First-principles data

[HSE06] an O vacancy near the interface of Al2O3 on Ge(001), 0.6 Å into the amorphous Al2O3 from interface 2, the lower (001) face of Ge against Al2O3, at a site bonded to 1 Al + 2 Ge (remark: one site in one model; a metastable level; includes a wider rearrangement of the stack; not converged with the cell's size; this method missed its lab check; includes rebonding): vertical trap level ET − EV(Ge) for charge -1 → -2 = 0.73 eV, E(q = -2, geometry of q = -1) − E(q = -2, relaxed geometry) = 0.53 eV, ΔQ (-1/-2) = 19.1 amu^½ Å